First-principles data

1. m-HfO$_{2}$(001) (hydroxylated, 7.6 bridging OH per nm²), ordered monolayer of the aminosilane C14H16F17NSi (O-H* + R-SiMe2(NMe2) → O-SiMe2R* + HNMe2, R = 1H,1H,2H,2H-perfluorodecyl), 2.53 molecules per nm², 2 per cell: optB88-vdW on rev-vdW-DF2 geometries (remark: this kind of calculation missed its lab check; such changes were mostly too negative) ΔWF upon coating (vacuum-level offset, band bending not included) 0.49 eV